| Compound | Space group | Method | Lowest optic-mode frequency ω<sub>opt</sub>,min [cm-1] | Frequency of the highest optical mode at the Γ point (LO–TO splitting included) [cm-1] |
|---|---|---|---|---|
| BiHgSbS4 | Cm | r2SCAN+rVV10 | -15 | 365 |